Calculated properties

1L GaInSe3 (α-In2Se3 prototype, bottom→top Se-Ga-Se-In-Se), polarization-flipped form with the fourfold metal on top, at the lattice of the polar form with the fourfold metal at the bottom
functional: HSE06 on r²SCAN+rVV10 geometries
remark: not checked against measurements
calculated band gap: 1.8 eV

cubic zinc-blende GaN with 25% of the cations substituted by Nd, stress-free, Ga36Nd12N48 SQS supercell, one configuration
functional: HSE06 on r²SCAN+rVV10 geometries
remark: this method missed its lab check; 4f levels left out
calculated band gap (counting any defect levels): 2.6 eV

antimony- and nitrogen-doped TiO2 anatase (1 Sb in place of titanium and 1 N in place of oxygen in 16 formula units), lowest in energy of the configurations tested, no applied stress, space group Pm
functional: DD-PBE0 on r²SCAN+rVV10 geometries
remark: not checked against measurements
calculated band gap: 3.0 eV

perovskite (SrHfO3)_8 containing 6 substitutional Sn at Hf positions, SQS, no configurational averaging, zero stress, space group: P-1
functional: PBEsol
remark: not checked against measurements
calculated band gap: 2.6 eV